An O atom (neighbours Ga at 1.85 Å (which has 4 O), Ga at 1.86 Å (4 O), Zn at 2.01 Å (4 O)) in In-Ga-Zn oxide (amorphous, 2:3:1 metal atomic ratio) (melt-quench model no. 5, without defects, 1 eV smearing, energy calibration from the experimental ZnO peak position) was studied in r2SCAN with half a core hole (remark: such values missed their lab check; a learned potential made the glass), where its E_onset (O K-edge, σ = 0.25 Mb) equals 532.55 eV, its O K-edge absorption centroid position in the 528–548 eV window equals 539.14 eV, its X-ray absorption peak energy Ep (O K edge, 1st of 3 peaks) equals 535.8 eV, its O K-edge absorption peak energy (2nd of 3 peaks) equals 537.4 eV and its O K-edge XAS peak energy E_peak (3rd of 3) equals 547.0 eV.